First-principles data

monoclinic Pt<sub>8</sub>PdW<sub>2</sub> (C2/m) / r2SCAN / W-5d N(E<sub>F</sub>) per eV per W atom 1.04 / Pd-4d N(E<sub>F</sub>) per eV per Pd atom 0.68 / Pt-5d N(E<sub>F</sub>) per eV per Pt atom 0.66
Cs2AgSnCl6 (I4/mmm) / r2SCAN+rVV10 / density of states at the Fermi energy 0.13 per eV per atom
orthorhombic CuY<sub>3</sub>Ge<sub>2</sub> (Pnma) / r2SCAN / ρλ figure of merit along the worst transport axis 86.6 ×10⁻¹⁶ Ω m²
hexagonal AlPdCe (P-62m) / r2SCAN / Ce 5d orbital occupancy per atom 2.2 / barycentre of the filled part of the Ce 5d band referenced to the Fermi energy -2.28 eV / Ce 4f orbital occupancy per atom 1.2 / barycentre of the filled part of the Ce 4f band referenced to the Fermi energy -0.25 eV / Pd 4d orbital occupancy per atom 9.2 / barycentre of the filled part of the Pd 4d band referenced to the Fermi energy -3.66 eV
orthorhombic HfAgF<sub>5</sub> (Immm) / r2SCAN / effective electron mass in the c direction 0.61 m_e / electron m* (∥ a) 0.67 m_e / m<sub>e</sub>* along b 0.69 m_e
ZrTi2Ni4P4 (Pm) / r2SCAN / average Bader charge of Zr 1.69 e / average Bader charge of Ti 1.48 e / average Bader charge of Ni -0.11 e / average Bader charge of P -1.05 e
Pt9Ag3B5 (P-62m) / r2SCAN / plasma frequency 3.66 eV / Fermi velocity v<sub>F</sub> (rms) 5.68 ×10⁵ m/s / electrical resistivity times electron MFP 22.0 ×10⁻¹⁶ Ω m² / ħω_p,min 2.38 eV / maximum plasma frequency 5.37 eV / best-axis ρλ 10.2 ×10⁻¹⁶ Ω m²
Ti4VZn5 (Pmmm) / r2SCAN / modulus of rigidity (G) 67.4 GPa / modulus of elasticity 169 GPa / Poisson's ratio 0.26 / density 6.28 g/cm³ / K 115 GPa / universal anisotropy factor A<sub>U</sub> 1.3
monoclinic BiAu<sub>3</sub>Ba (C2/m) / r2SCAN+rVV10 / unscreened Drude ħω_p 3.94 eV / unscreened plasma energy (minimum over polarisation directions) 1.85 eV / lowest volume plasmon energy E<sub>p</sub> 11.02 eV / −ε<sub>1</sub>/ε<sub>2</sub> at 633 nm 0.27 / α<sub>s</sub> (opaque sample) 42 % / fraction of daylight transmitted by a 10-nm-thick film 33 %
FrAuH3 (I4/mmm) / r2SCAN + spin-orbit coupling / valence-band spin splitting 0.00 meV / valence-band spin-splitting coefficient α 0.00 eV Å / spin-orbit-induced spin splitting in the conduction band 0.00 meV / conduction band spin splitting parameter α<sub>c</sub> 0.00 eV Å
tetragonal ZnPd<sub>6</sub>Hf (P4/mmm) / r2SCAN / reflectivity for light of wavelength 450 nm 57 % / reflectivity for light of wavelength 550 nm 59 % / reflectivity for light of wavelength 633 nm 56 % / reflectivity for light of wavelength 650 nm 55 %
CaHfAsP (R3m) / r2SCAN / average interband ε₂ between 800 and 2500 nm 7.7